Calculated properties

compound & space group & system & theory & remark & result \\
\hline
Sr-Si co-doped wurtzite AlN with 8.33% Sr and 8.33% Si on the cation sites & - & 0 GPa, Al40Sr4Si4N48 quasirandom supercell, single configuration & DFT (PBEsol) & the same calculation in HSE06 missed its lab check & calculated band gap (counting any defect levels) 2.71 eV \\
HI adsorbed on CH2CHCH2-precovered Rh(111) with 3.0 CH2CHCH2 per nm² & - & 1.01 nm² of surface per periodic cell & rev-vdW-DF2 & this method missed its lab check on clean surfaces; an adsorbed state may be short-lived & surface binding energy of the adsorbate, E_b (negative if bound) -0.63 eV; ΔE_ads relative to the clean surface (positive = weaker adsorption) 0.13 eV \\
monoclinic hafnia & - & carbon–lanthanum complex (C_O–La_Hf), 3-coordinate O site, mean O–Hf bond length 2.08 Å, spin-only moments 0 μB (charge +3) and 1 μB (charge +2) & HSE06 + one-dimensional multiphonon theory & it has rearranged away from the named sites; from an extrapolated curve; other routes probably dominate; depends on where the coupling is taken; such values missed their lab check badly, and real capture can be far faster & direct multiphonon electron capture cross-section at 300 K, charge state +3 1.2e-21 cm²; direct multiphonon electron capture cross-section at 150 K, charge state +3 5.7e-22 cm²; direct multiphonon electron capture cross-section at 450 K, charge state +3 4.1e-21 cm²; direct multiphonon electron capture coefficient at 300 K for the defect in charge state +3 1.1e-14 cm³/s; apparent activation energy for thermally activated electron capture, from σ_n(T) near 300 K, capture at charge +3 0.06 eV \\
cubic Y2O3 & Ia-3 & N on O's site next to Si on Y's site, charge +4, C1 symmetry, local vibrational mode: the 2nd highest of 6 & PBEsol at r2SCAN's lattice & its lab check passed, but had no case like this & mode frequency (harmonic) 920 cm^-1 \\
amorphous In-Ga-Zn oxide (In:Ga:Zn = 2:3:1) & - & Ga atom (bonded to 4 O; 3.96 Å from the defect) at interstitial H (charge -1; as a hydroxyl; nearest metals Ga at 2.4 Å, Ga at 2.5 Å, In at 2.6 Å, Ga at 2.7 Å and In at 2.9 Å) & HSE06 on r2SCAN geometries & such values missed their lab check; a learned potential made the glass; it may ionize in a larger cell; metals trap two of the electrons, and in HSE06 such forms are almost never as stable as charge +1 & C_Q (e²qQ/h) of ⁷¹Ga 14.3 MHz \\
amorphous InGaZnO_x (In/Ga/Zn molar ratio 2/1/2) & - & In atom (neighbours O at 2.09, 2.18, 2.20, 2.22 and 2.33 Å; H at 1.81 Å; nearest metal Zn at 2.89 Å; 1.81 Å from the defect) at an O vacancy holding one H (charge +1; as H on metal; the missing O was bonded to 2 In and 1 Ga; nearest metals In at 2.0 Å, Ga at 2.0 Å, In at 2.1 Å, Ga at 3.2 Å and Zn at 3.6 Å) & HSE06 ΔSCF on r2SCAN geometries & not checked against measurements; a learned potential made the glass; includes a lasting rearrangement of the glass; without the cell's charged background, about 0.2 eV higher per unit of positive charge & In 3d binding energy relative to the average for indium in the defect-free film -0.15 eV \\
MgZn3Se4 & P-43m & interstitial Ti, an ordered alloy & r2SCAN meta-GGA & - & closest titanium–selenium distance, charge state +4 2.40 Å; closest titanium–selenium distance, charge state +3 2.48 Å; closest titanium–selenium distance, charge state +2 2.72 Å; closest titanium–zinc distance, charge state +1 2.67 Å \\
the reactant complex of the gas-phase protolysis MoI4 + CH3CH(CH3)OH → Mo(CH3CH(CH3)O)I3 + HI & - & triplet & ωB97X-D3(BJ) & - & molar entropy at 298 K and 1 bar referenced to the isolated reactants -166.1 J/(mol K); net charge of the first reactant fragment from Hirshfeld population analysis -0.16 e; net spin population on the first reactant fragment 1.95 \\
a free-standing (001) film of 6 cation layers cut from polar orthorhombic (Pca21) Hf0.5Zr0.5O2 & - & polar axis c, Hf and Zr in alternate planes, 1×2 cell, with 2 × (OH⁻ added on the positive face and H⁺ added on the negative face), doped with 1 N for O and 1 F for O per 53 Å² cell, dopants in the outermost cation layer at the polarization's negative face & PBEsol on r2SCAN+rVV10 geometries & not checked against measurements & E_sol(N), HF and NH3 consumed, H2O released 0.058 eV per N \\
Ta2AlC & P6_3/mmc & niobium interstitial & PBEsol on r2SCAN geometries & not checked against measurements; it pushes an atom of Al off its site & Nb defect formation energy (reference: elemental bulk Nb) 2.85 eV \\
clean GaN(10-10) & - & reaction B(C2H5)3(g) → B(C2H5)2* + C2H5* (dissociative adsorption; B(C2H5)2 goes to the N atom and C2H5 to the Ga atom) at two top atoms that face each other across a trough (bare Ga and bare N), 1.32 nm² cell & transition-state theory on rev-vdW-DF2//r2SCAN+rVV10 & r2SCAN+rVV10 missed its lab check on barriers & lg(k/s⁻¹), adsorbed state → TS, at 700 °C 10.2; lg(k/s⁻¹), adsorbed state → TS, at 900 °C 10.7; lg(k/s⁻¹), adsorbed state → TS, at 1100 °C 11.1 \\
S at the Σ7 (0001) twist grain boundary in hcp Ru & - & substituting for Ru, 0.75 solute atoms per nm² & r2SCAN meta-GGA & - & nearest-neighbor S-Ru distance (shortest) 2.29 Å; sulfur solute charge by Bader partitioning -0.57 e; normal expansion relative to the clean grain boundary -0.01 Å \\
unsaturated bond on a Ge atom bonded to three other Ge atoms, close to the interface of HfO2 on Ge(001) & - & 0.7 Å into the Ge from interface 2, the lower (001) face of Ge against HfO2, total charge +1, reaction: Ge-H → bare Ge + H in a nearby bond & HISS & one path at one site in one model; an end point may not be fully relaxed; a carrier stays in the bands, so the reacting atoms have another charge; not checked against measurements & activation barrier in the forward direction 1.91 eV \\
reaction Ti(N(CH3)2)3(Cp)* → Ti(N(CH3)2)3* + (Cp)* on Si-terminated C54-TiSi2(111) precovered with 17.6 Ti per nm² & - & 1.82 nm² of surface per periodic cell & harmonic transition-state theory on RPBE//rev-vdW-DF2 & the program warned about an electronic state; an adsorbed state may be short-lived; may be too fast, as any rise to the separated fragments isn't counted & log10(k_f/s⁻¹) at 200 °C 12.8; log10(k_f/s⁻¹) at 300 °C 12.9; log10(k_f/s⁻¹) at 400 °C 12.9 \\
the aqueous cleavage of the Si-Si bond of SiF3-SiH2PH2 (a cluster model of phosphorus-doped silicon) by OH⁻ & - & 3 further explicit waters, etchant at 1 mol/L, associative path & DLPNO-CCSD(T)/CBS//B3LYP-D4 plus ωB97M-V/SMD solvation & this method missed its lab check & Gibbs free energy of the first intermediate (adduct) relative to the separated reactants at 25 °C -62.1 kJ mol⁻¹; Gibbs free energy of TS2 (Si–Si bond cleavage) relative to the separated reactants at 25 °C 8.0 kJ mol⁻¹; Gibbs free energy change at 25 °C from the separated reactants to the second intermediate, with the bond broken and a new group bonded to the central atom -11.9 kJ mol⁻¹; G(product complex) − G(separated reactants) at 25 °C -176.7 kJ mol⁻¹ \\
the gas-phase protolysis SnCl4 + CH3SH → Sn(CH3S)Cl3 + HCl & - & - & transition-state theory with Eckart tunneling on r2SCAN-D4//ωB97X-D3(BJ) & the same calculation in ωB97M-V missed its lab check on rates & log10 rate constant (cm3 molecule-1 s-1, 100 °C, high-P limit) -18.2; log10 rate constant (cm3 molecule-1 s-1, 200 °C, high-P limit) -17.3; log10 rate constant (cm3 molecule-1 s-1, 300 °C, high-P limit) -16.7; log10 rate constant (cm3 molecule-1 s-1, 400 °C, high-P limit) -16.2 \\
gas-phase ligand exchange MoCp(CO)2(NO) + Al(CH3)3 → Mo(CH3)(CO)2(NO) + Al(CH3)2Cp & - & - & transition-state theory with Eckart tunneling on ωB97M-V//ωB97X-D3(BJ) (ωB97X-V for some structures) & not checked against measurements & log10 rate constant (cm3 molecule-1 s-1, 100 °C, high-P limit) -42.9; log10 rate constant (cm3 molecule-1 s-1, 200 °C, high-P limit) -37.1; log10 rate constant (cm3 molecule-1 s-1, 300 °C, high-P limit) -33.3; log10 rate constant (cm3 molecule-1 s-1, 400 °C, high-P limit) -30.6 \\
bare hexagonal La2O3(0001) & - & ordered monolayer of the thiol C8H18S (R-SH → RS* + H*, R = octyl, H* on a surface anion), 3.74 × 10¹⁴ molecules/cm², 2 per cell & rev-vdW-DF2 & this kind of calculation missed its lab check; such changes were mostly too negative; includes a rearrangement of the surface & Φ_coated − Φ_uncoated (step in E_vac at zero band bending) -0.43 eV \\
surface reaction HI(ads) + Cl(ads) → HCl(ads) + I(ads) on Ir(111) bearing 7.8 preadsorbed Cl per nm² & - & 1.03 nm² of surface per periodic cell & harmonic transition-state theory on RPBE//rev-vdW-DF2 & the layer rearranges into a higher form than its reference, and a lower one may exist; the barrier may be too high, as the path starts above the reactants' lowest state; the search may have missed a lower arrangement of the layer & common logarithm of the rate constant of the forward reaction in s⁻¹ per site, at 200 °C and unit coverages 0.6; common logarithm of the rate constant of the forward reaction in s⁻¹ per site, at 300 °C and unit coverages 2.6; common logarithm of the rate constant of the forward reaction in s⁻¹ per site, at 400 °C and unit coverages 4.0; log10 k_b (s⁻¹ per site, unit coverages) at 300 °C -9.7 \\
B on Si's site with added H near the interface of pseudomorphic Si0.75Ge0.25 on Si(001) & - & in the Si0.75Ge0.25, 3.4 Å away from interface 1 & HISS & one site in one model; a metastable level in HSE06; the passivant doesn't stay bonded at the defect; its rebonding leaves an atom further out short of a bond; the same calculation in HSE06 missed its lab check & thermodynamic charge transition level ε(-1/-2) referenced to the Si0.75Ge0.25 valence band maximum 0.63 eV \\
pristine (010) facet of Pnma NiSi (smallest lattice constant b) & - & F atom (bonded to C; one of 6 alike) of intact adsorbed hexafluoroacetylacetone (enol), 0.89 nm⁻² coverage & r2SCAN ΔSCF on r2SCAN+rVV10 geometries & not checked against measurements; the thin slab distorts; the surface is metastable, as it has a lower form & core-level F 1s binding-energy shift (relative to F bonded to C in gaseous Hhfac, a mean over 6 such atoms, after adding the adsorbate-free surface's work function) -1.97 eV; initial-state part of the F 1s shift (relative to F bonded to C in gaseous Hhfac, a mean over 6 such atoms, after adding the adsorbate-free surface's work function) -0.23 eV; final-state (screening) part of the F 1s shift (relative to F bonded to C in gaseous Hhfac, a mean over 6 such atoms, after adding the adsorbate-free surface's work function) -1.74 eV \\
antiparallel bilayer of MgBr2 on GaSe midway between AbbA BaC and AbbA CbA stacking & - & stacking sequence read from the bottom up, capital letters denote anions, lattice-matched by strain & r2SCAN+rVV10 & not checked against measurements & total energy minus that of the AbbA BaC structure 11.57 meV per unit cell; interlayer separation measured between the facing planes of atoms 3.438 Å; out-of-plane potential difference (top minus bottom, in vacuum) 90.1 mV \\
a-InZnO (In:Zn = 1:5) & - & Zn atom (bonded to 4 O at 1.96 to 2.03 Å), quenched, defect-free, sample ID 4 & HSE06 on r2SCAN geometries & such values missed their lab check; a learned potential made the glass & ⁶⁷Zn NQCC (C_Q) -21.2 MHz \\
Pca2_1 HfO2 (111) slab in vacuum (6 cation layers) & - & P_s ∥ c, OH⁻-covered positive face and H⁺-covered negative face (1 each), 2 Y on Hf and 1 V_O per 45 Å² cell, dopants in the surface cation layer under the OH⁻ & r2SCAN+rVV10 & not checked against measurements; includes a lasting rearrangement of the host & E_sol vs. Y2O3 (bixbyite, consumed) and HfO2 (monoclinic, released) -0.929 eV per Y \\
adsorbate cyclo[C(CH2)CHCHCHCH] on a HfN(100) slab with Hf and N both in the terminating layer & - & - & optB88-vdW//rev-vdW-DF2 & the same calculation in rev-vdW-DF2 missed its lab check & surface binding energy of the adsorbate, E_b (negative if bound) -3.44 eV; energy of formation from CH4(g) and H2(g) 4.33 eV \\
initially bare Si0.5Ge0.5(100), with buckled dimers (p(2×2)), after adsorbing 6.5 Cl per nm² & - & removal of one surface atom as SiCl(g), 1.23 nm² cell & RPBE//r2SCAN+rVV10 & not checked against measurements; an upper bound; one random arrangement of the alloy & removal energy at the easiest site found, with any ligands taken from the surface 4.17 eV \\
bare (0001)-oriented cobalt surface & - & ordered monolayer of the alkyne C12H5F17 (R-C≡CH → RCC* + ½ H2, R = 1H,1H,2H,2H-perfluorodecyl), 3.17 × 10¹⁴ molecules/cm², 1 per cell & rev-vdW-DF2 & not checked against measurements; uncertain by about 0.2 μB & adsorption-induced change in the spin magnetic moment of the ferromagnetic slab -1.5 μB per molecule \\
tetragonal SrTiO3 & I4/mcm & Ni on Ti's site, net spin 1 μB at charge -1 and 2 μB at charge -2 & HISS & one charge is never the lowest (negative U); depends on the cell's size; may include a distortion of the host itself; this method missed its lab check & (-1/-2) CTL above the VBM 1.06 eV; (-1/-2) CTL below the CBM 3.00 eV \\
2H-MoSe2 (P63/mmc) with a substitutional Hf_Mo density of 6.7×10²⁰ cm⁻³ (4.17% of the Mo sublattice) & - & layered bulk, periodic neutral impurities, cell held at the host r2SCAN+rVV10 lattice, point group -6m2 at the dopant & r2SCAN+rVV10 & not checked against measurements & mean NN distance d_NN of Hf 2.612 Å; Hf off-center displacement 0.00 Å; average distance from the original host atom to its nearest neighbors before substitution 2.530 Å \\
layered hexagonal (held flat) AlN with Li on 8.33% of the cation sites and Si on 16.7% of the cation sites & - & stress-free, one quasi-random Al36Si8Li4N48 cell & r2SCAN+rVV10 & not checked against measurements & energy relative to the wurtzite-type (B4) structure 257.8 meV per formula unit \\
amorphous In-Ga oxide (In:Ga = 1:5) & - & Ga atom (bonded to 5 O; 2.41 Å from the defect) at an O vacancy with two H 4.0 and 5.8 Å away (charge +2; as one H on metal and a hydroxyl; the missing O was bonded to 3 Ga; the metals nearest to the vacant site are Ga at 2.1 Å, Ga at 2.2 Å, Ga at 2.6 Å, Ga at 2.8 Å and Ga at 3.0 Å) & r2SCAN meta-GGA & not checked against measurements; a learned potential made the glass; includes a lasting rearrangement of the glass; without the cell's charged background, about 0.2 eV higher per unit of positive charge; with the core hole its sign may differ & initial-state Ga 1s core-level binding energy shift relative to the Ga average in the defect-free film -0.14 eV; Ga 1s binding energy shift in the initial-state approximation, relative to the same atom without the defect -0.27 eV \\
reaction ZrCp2* → Zr(Cp)* + (Cp)* on Al-terminated D023-ZrAl3(110) & - & - & r2SCAN+rVV10//rev-vdW-DF2 & the same calculation in rev-vdW-DF2 missed its lab check; the saddle is mainly another motion than the bond's breaking & activation energy (E_a) relative to the adsorbed reactant state 0.37 eV \\